Mg on Si's site next to N on C's site in 4H-SiC (P63mc) (in its lowest form at each charge) was studied in HSE06 hybrid DFT (remark: not checked against measurements), where its ε(+1/0) − Ev equals 0.31 eV, its pressure coefficient of ε(+1/0) − EV equals 0 meV/GPa and its d(EC − ET)/dp, +1/0 level equals 3 meV/GPa.